Computed values

Sr2Pt2Cu (space group Immm) by r²SCAN → rigidity modulus 33 GPa, E-modulus 87 GPa
rhombohedral C₃Tl₂Zr₅ (space group R3̄m, no. 166) by r²SCAN → rigidity modulus 91 GPa, E-modulus 223 GPa
orthorhombic O₈P₂PbV (space group P2₁2₁2₁, no. 19) by r2SCAN+U → rigidity modulus 46 GPa, E-modulus 115 GPa
paulmooreite (As₂O₅Pb₂) by r²SCAN → rigidity modulus 21 GPa, E-modulus 51 GPa
AuScO2 (space group P63/mmc) by r2SCAN+U+rVV10 → rigidity modulus 43 GPa, E-modulus 118 GPa
Zn17RhW18N36 (space group C2/m) by r²SCAN → rigidity modulus 112 GPa, E-modulus 297 GPa
monoclinic O₄₈SbSc₁₁W₁₂ (space group P2/m, no. 10) by r2SCAN+U → rigidity modulus 98 GPa, E-modulus 254 GPa
LuAlO3 (space group P63cm) by r²SCAN → rigidity modulus 102 GPa, E-modulus 261 GPa
cubic CoRhV₆ (space group Pm3̄, no. 200) by r²SCAN → rigidity modulus 114 GPa, E-modulus 292 GPa
cubic MgNi₄Zr (space group F4̄3m, no. 216) by r²SCAN → rigidity modulus 78 GPa, E-modulus 201 GPa
Cr2GaC MAX phase (space group P63/mmc) by PBEsol → rigidity modulus 129 GPa, E-modulus 317 GPa
rhombohedral Ag₂CdIn₂Sn (space group R3m, no. 160) by r2SCAN+rVV10 → rigidity modulus 15 GPa, E-modulus 42 GPa
monoclinic CuGdS₂ (space group P2₁/c, no. 14) by r2SCAN+rVV10 → rigidity modulus 46 GPa, E-modulus 118 GPa
triclinic BN₂Ti₄ (space group P1̄, no. 2) by r²SCAN → rigidity modulus 131 GPa, E-modulus 328 GPa
delta-NTi by r²SCAN → rigidity modulus 203 GPa, E-modulus 495 GPa; vs experimental value: shear modulus = 176.2 GPa, Young's modulus = 450 GPa (298 K)
orthorhombic Al₂Pt₅Zn (space group Cmmm, no. 65) by r²SCAN → rigidity modulus 93 GPa, E-modulus 246 GPa
monoclinic Hf₂N₄Zr₃ (space group C2/m, no. 12) by r²SCAN → rigidity modulus 120 GPa, E-modulus 306 GPa
Mg2NiO3 (space group C2/m) by r2SCAN+U → rigidity modulus 126 GPa, E-modulus 307 GPa
monoclinic CdGe₂Na₂Se₆ (space group Cc, no. 9) by r²SCAN → rigidity modulus 11 GPa, E-modulus 28 GPa
orthorhombic Au₂P₄Sr (space group Fddd, no. 70) by r²SCAN → rigidity modulus 15 GPa, E-modulus 40 GPa
triclinic Mg₃PdAl₄(HPO₄)₄(PO₄)₄·8H₂O (space group P1, no. 1) by r²SCAN → rigidity modulus 31 GPa, E-modulus 74 GPa
monoclinic Mg₁₆P₁₆PtSr₇ (space group Cm, no. 8) by PBEsol → rigidity modulus 35 GPa, E-modulus 87 GPa
monoclinic C₆H₅N₃ (space group P2₁/m, no. 11) by r²SCAN → rigidity modulus 3 GPa, E-modulus 7 GPa
trigonal NiO₆SrTe (space group P312, no. 149) by r2SCAN+U → rigidity modulus 55 GPa, E-modulus 141 GPa